α-cristobalite SiO2(101) with 4.9 single silanols per nm², reaction O-Mn(iPr-amd)* + H2 → O-MnH* + HiPr-amd (co-reactant's ligand exchange; following O-H* + Mn(iPr-amd)2 → O-Mn(iPr-amd)* + HiPr-amd; the grafted Mn is bonded to one O and one OH of the surface; iPr-amd = N,N'-diisopropylacetamidinato), 1.63 nm² cell; transition-state theory on ωB97M-V//r2SCAN+rVV10 (remark: r2SCAN+rVV10 missed its lab check on barriers; a lower path may exist; the products lie above the transition state); log10(rate/s⁻¹) per free site from the gas at 1 Torr, 100 °C -11.5; log10(rate/s⁻¹) per free site from the gas at 1 Torr, 200 °C -8.3; log10(rate/s⁻¹) per free site from the gas at 1 Torr, 300 °C -6.2; log10(rate/s⁻¹) per free site from the gas at 1 Torr, 400 °C -4.7
Ge(100) (2×1) surface with two H per dimer, one on each dimer atom, reaction Ge-H* + Si2Cl6 → Ge-Si(SiCl3)Cl2* + HCl (ligand exchange on a hydrogen-ended surface; SiCl3 = trichlorosilyl), 1.28 nm² supercell; transition-state theory on RPBE//r2SCAN+rVV10 (remark: not checked against measurements); log10(rate/s⁻¹) per free site from the gas at 1 Torr, 100 °C -32.3; log10(rate/s⁻¹) per free site from the gas at 1 Torr, 200 °C -25.3; log10(rate/s⁻¹) per free site from the gas at 1 Torr, 300 °C -20.7; log10(rate/s⁻¹) per free site from the gas at 1 Torr, 400 °C -17.4